DFT results

According to HSE06, the C-Zr pair (CO–ZrAl) in corundum (Al₂O₃) (energetically preferred configuration in each charge state) (remark: the supercell may bias an open shell's anisotropy; not checked against measurements) has a lowest principal value of the elastic dipole (positive if it expands the crystal) (charge 0) of 19.7 eV, a middle principal value of the elastic dipole (positive if it expands the crystal) (charge 0) of 25.4 eV and a highest principal value of the elastic dipole (positive if it expands the crystal) (charge 0) of 30.2 eV.
According to HSE06, an Ir substitutional on Ga (IrGa) in wurtzite GaN (energetically preferred configuration in each charge state) (remark: not checked against measurements) has a lowest principal value of the elastic dipole (positive if it expands the crystal) (charge +2, Fermi level at the valence band top) of 1.9 eV, a middle principal value of the elastic dipole (positive if it expands the crystal) (charge +2, Fermi level at the valence band top) of 8.5 eV and a highest principal value of the elastic dipole (positive if it expands the crystal) (charge +2, Fermi level at the valence band top) of 8.5 eV.